DFT results

crystal & case & functional & remark & result \\
\hline
hydroxylated α-Al2O3(0001), with 15.3 bridging OH per nm² & reaction O-H* + CoCp(CO)2 → O-Co(CO)2* + CpH (first ligand exchange), 1.37 nm² cell & rev-vdW-DF2//r²SCAN+rVV10 & not checked against measurements; includes a rearrangement after desorption; other bonds change too & desorption energy of the gaseous product -0.98 eV \\
monoclinic (P21/c) Hf0.5Zr0.5O2 with N on 3.12% of the anion sites and compensating vacancies on 1.56% of the O sites & clamped to the polar phase's (111) plane at 0% biaxial strain, in its own lowest orientation, one quasi-random Hf16Zr16O61N2 cell & r²SCAN+rVV10 & the monoclinic phase is strongly distorted & effective coordination number of N 3.7; mean bond length of N 2.137 Å \\